Computed values

## A-type lanthanum(III) oxide, migration of the Y_La–Vac_La pair, path: the lowest for long-range travel within one plane, charge -3
r2SCAN results
remark: a rival form or path lies close; an unconfirmed saddle; not checked against measurements
E_m(ΔV/V_0 = -1.5%, hydrostatic strain): 1.999 eV
E_m(ΔV/V_0 = +1.5%, hydrostatic strain): 1.838 eV
diffusion barrier at +2% equibiaxial strain in the (001) plane: 1.936 eV
lowest migration barrier over all orientations with uniaxial stress along [100] giving -1% strain: 1.869 eV
lowest migration barrier over all orientations with uniaxial stress along [100] giving +1% strain: 1.914 eV

## aqueous cleavage of the B-O bond of [B(OH)3-OH]⁻ by H2O2 (keeping its O-O bond), 3 further explicit waters, etchant at 1 mol/L, dissociative path
DLPNO-CCSD(T)/CBS//B3LYP-D4 plus ωB97M-V/SMD solvation results
remark: this method missed its lab check
ΔG‡ at 25 °C (maximum rise in G from the reactants or any prior minimum): 55.0 kJ mol⁻¹
log10 k (Eyring, per bond, k in s⁻¹, 25 °C, 1 M etchant): 3.2

## antipolar o-HfO2 (Pbca) with Si substituted at 9.38% of the cation sites, stress-free, one quasi-random Hf29Si3O64 cell
r²SCAN+rVV10 results
remark: not checked against measurements
shortest axis of the pseudocubic unit cell: 4.965 Å
intermediate pseudocubic lattice parameter: 5.040 Å
largest pseudocubic lattice parameter: 5.171 Å

## ruthenium metal (Ru) (P6_3/mmc), free-standing 2.99 nm thick (0001) film, 14 atomic layers, with 7.9 O atoms/nm² adsorbed in an ordered layer on the top face, 300 K, current along [1-100]
r2SCAN results
remark: not checked against measurements; a slightly lower magnetic state may exist
ballistic conductance per unit width G/W: 51.2 G₀/nm
area-specific ballistic conductance G_bal/A: 1.33 ×10¹⁵ S/m²
(G_bal/A)/(G_bal/A)_bulk: 0.946
relative conductivity σ/σ_bulk (constant-τ approximation, same τ for both): 0.740
ballistic conductance ratio G/G_clean (same crystallographic direction): 0.903

## H-passivated Si0.75Ge0.25(001)-(2×1) strained to the Si lattice constant (−1.0%), reaction H* + H* → H2(g) (recombinative desorption) at the two atoms of one dimer (Ge-H and Ge-H), 2.36 nm² cell
transition-state theory on HSE06-D3(BJ)//r²SCAN+rVV10 results
remark: r2SCAN+rVV10 missed its lab check on barriers; one random arrangement of the alloy
decadic logarithm of the kinetic constant for passing over the barrier, k in s⁻¹, at 400 °C: -2.9
decadic logarithm of the kinetic constant for passing over the barrier, k in s⁻¹, at 600 °C: 0.9
decadic logarithm of the kinetic constant for passing over the barrier, k in s⁻¹, at 800 °C: 3.3
decadic logarithm of the kinetic constant for passing over the barrier, k in s⁻¹, at 1000 °C: 5.0

## cyclo[CH2CH2CH2CH2CH2]* → cyclo[CH2CH2CH2CH2CH]* + H* on Al-terminated θ-CuAl2(001)
r²SCAN+rVV10//rev-vdW-DF2 results
remark: the same calculation in rev-vdW-DF2 missed its lab check
forward barrier E_a,fwd, referenced to the adsorbed reactant: 1.23 eV
apparent activation energy relative to the gas-phase reactant: 0.85 eV

## MnP-type PtSi(010)–O–MnP-type PtSi(010) junction with 7.5 O atoms per nm², listed from the bottom up, close-packed rows parallel
RPBE results
remark: the same calculation in r2SCAN missed its lab check; an idealized interface; the parted faces rebuild; a lower structure may exist
W_sep,min: 0.86 J/m²

## solid In2(C4H10N2O2)(iPr)4 (C4H10N2O2 has SMILES CN([O-])CCN(C)[O-]), molecular crystal, space group P-1, 2 formula units per primitive cell, hypothetical packing copied from the Ga analogue
rev-vdW-DF2 results
remark: the real compound may be bridged, and far less volatile
d_avg(In–O): 2.166 Å
d_avg(In–C): 2.205 Å
d_avg(In–N): 2.323 Å
shortest intermolecular O···H distance: 2.35 Å
closest intermolecular H···H contact: 2.17 Å
shortest intermolecular C···H distance: 2.78 Å

## pristine bixbyite-type In2O3(111), C atom (in C3H9Si; bonded to 3 H and Si; C-Si 1.88 Å) of the adsorbed product of the step SiMe3(NMe2) → SiMe3* + NMe2*, coverage 0.56 per nm²
HSE06 ΔSCF on r²SCAN+rVV10 geometries results
remark: not checked against measurements; the product may have lower forms
C 1s BE shift referenced to C attached to 3 H and one Si in TMSDMA vapor: -0.13 eV

## vacant O site near the boundary between non-crystalline Al2O3 and non-crystalline InGaZn4O7, 6.4 Å into the amorphous InGaZn4O7 from interface 1, total charge 0, reaction: the O vacancy + H2 → 2 H on its cations
HSE06 results
remark: one path at one site in one model; not checked against measurements
energy of the reaction-path starting point relative to the neutral site and H2 at infinite separation: 0.42 eV
energy of the transition state with respect to the neutral site plus free H2: 1.45 eV
E_FS relative to neutral site + H2(g): 0.20 eV

## the gas-phase dissociative electron attachment e⁻ + AlS → Al + S⁻
CCSD(T)//ωB97X-D3(BJ) results
remark: not checked against measurements
reaction threshold energy from thermochemistry at 0 K: 2.08 eV

## Ba-substituted BaTiO3 perovskite (1 Ba replacing Ti, 1 O vacancy, 8-f.u. cell), lowest arrangement found, stress-free, space group Cm, pseudocubic axes a ≤ b ≤ c
PBEsol results
remark: not checked against measurements
length of lattice vector a: 4.014 Å
lattice parameter b: 4.014 Å
unit-cell edge length c: 4.434 Å
cell volume per formula unit: 71.44 Å³
average M–X–M angle between connected octahedra: 163.1 °
largest absolute difference between a cell angle and 90°: 0.5 °

## amorphous HfO2 on amorphous InGa3Zn2O8, O atom (bonded to 3 Hf at 2.05 to 2.12 Å; 5.5 Å into the amorphous HfO2 from the interface) in a stack
r²SCAN ΔSCF on HSE06 geometries results
remark: atoms' shifts narrowly missed their lab check; one small model of the interface; includes this model's interface dipole
O 1s binding energy shift relative to the average inside the amorphous InGa3Zn2O8: -0.93 eV

## NH2/NH-terminated amorphous Si3N4 (4.3 NH2/nm², 4.3 NH/nm²), reaction N-H* + MoCp2H2 → N-MoH2(C5H5)* + CpH (MoCp2H2 = bis(cyclopentadienyl)dihydridomolybdenum) at a full inhibitor layer of acetylacetone (enol) (bound by Hacac + NH2* → C5H7O2* + NH3; 3.4 per nm²), 1.16 nm² cell, gas at 10 Pa
transition-state theory on optB88-vdW//r²SCAN+rVV10 results
remark: not checked against measurements; a structure isn't fully relaxed; from a constrained structure, not a true saddle; its edge-sharing tetrahedra may be unusually reactive; one patch of a glass that a learned potential made; the final products' energy is unknown; the slab has a lower form; with estimated vibrations
log10 of the site-normalized net reaction rate in s⁻¹ at 150 °C, with competing channels neglected: -84.4
log10 of the site-normalized net reaction rate in s⁻¹ at 250 °C, with competing channels neglected: -68.6
log10 of the site-normalized net reaction rate in s⁻¹ at 350 °C, with competing channels neglected: -57.8

## low-density amorphous InGaZnO4 (4.75 g/cm³), In atom (with a share of the trapped electrons; neighbours O at 2.17, 2.30 and 2.51 Å; nearest metal Zn at 3.14 Å; 3.22 Å from the defect) at an O vacancy holding one H (charge -1; as H on metal; the missing O was bonded to 2 In, 1 Ga and 1 Zn; nearest metals Zn at 2.1 Å, Ga at 2.2 Å, In at 2.6 Å, Ga at 3.2 Å and In at 3.2 Å)
r2SCAN results
remark: such values missed their lab check, which had only other elements; a learned potential made the glass; it may ionize in a larger cell; metals trap two of the electrons, and in HSE06 such forms are almost never as stable as charge +1; includes a lasting rearrangement of the glass
quadrupole coupling constant C_Q of ¹¹⁵In: -265 MHz
asymmetry parameter η of the electric field gradient tensor: 0.64

## the reaction Ir(cyclo[CCHCHCHCH])(cod)* → Ir(cod)* + cyclo[CCHCHCHCH]* on Ir(211), cod: 1,5-cyclooctadiene
rev-vdW-DF2 results
remark: this method missed its lab check; no saddle, and the path may rise further
forward barrier on the proposed reaction coordinate, measured from the adsorbed reactant: 0.55 eV